Within HISS, V_O near the SiO$_2$/Si$_{0.75}$Ge$_{0.25}$(001) interface, Si$_{0.75}$Ge$_{0.25}$ strained to Si (0.1 Å into the amorphous SiO2 from interface 1, total charge +1, reaction: Si-H-Si → Si-Si + H on a nearby anion) (remark: one path at one site in one model; not checked against measurements) is found to have a reaction energy of 0.82 eV.

Within r2SCAN, oxygen vacancy near the SiO$_2$/Si(110) interface (2.6 Å into the amorphous SiO2 from interface 1, total charge 0, reaction: Si-Si + a free H atom → Si• + H-Si, or a bridge of H) (remark: one path at one site in one model; not checked against measurements) is found to have a reaction energy of -1.15 eV.

Within r2SCAN, a vacant O site near the interface of SiO$_2$ on both polar faces of GaN (6.1 Å into the amorphous SiO2 from interface 1, the Ga face, (0001), of GaN against SiO2, total charge 0, reaction: Si-Si + a free H atom → Si• + H-Si, or a bridge of H) (remark: one path at one site in one model; the start was held apart, and is no minimum; not checked against measurements) is found to have a reaction energy of -1.97 eV.

an ordinary O atom close to the interface between GeO$_2$ and the underlying Ge(001) (0.6 Å into the amorphous GeO2 from interface 1, total charge +1, reaction: H in a bond of the channel → H on the interface's O) was studied in HISS (remark: one path at one site in one model; an end point may not be fully relaxed; the path dips below its start; the reactants have a lower arrangement; not checked against measurements), where its reaction energy equals -1.39 eV.